Computed values

DD-PBE0 on HSE06 geometries predicts that a S atom occupying an O lattice site in monoclinic HfO2 (P2_1/c) (charge +3, spin 1/2, on the O site with 3 Hf at a mean 2.08 Å, about C1 symmetry, nucleus: O with 1 S at 1.70 Å and 3 Hf at 2.21 to 2.33 Å, 1.7 Å from the atom with the most spin) (remark: this charge is never the stable one) has an isotropic hyperfine interaction with the oxygen-17 nucleus of -21.6 MHz, a ¹⁷O dipolar hyperfine coupling T (A∥ = a_iso + 2T) of -25.1 MHz, a ¹⁷O CQ of -7.39 MHz and a Voronoi spin population of the atom of 0.137 electrons.